Simulation summary

TiSn$_{2}$PtSe$_{8}$ (P2/m) by vdW-DF2 (remark: without LO-TO splitting) → ω$_{max}$(Γ) 200 cm⁻¹
Sc$_{3}$Ga$_{2}$Al$_{2}$N$_{7}$ (R3m) by HSE06 → formation energy -1.24 eV per atom
Hf$_{2}$TiSiO$_{8}$ (P2/m), 3 GPa by optB88-vdW → direction-averaged hole mass m$_{h}$ (harmonic mean) 1.798 m₀
CsAlAsH (P3m1), +1.6% equibiaxial strain in (0001) by SCAN → direction-averaged hole mass m$_{h}$ (harmonic mean) 1.158 m₀, strain energy per atom 3.437 meV atom⁻¹, average in-plane stress (tensile positive) 1.405 GPa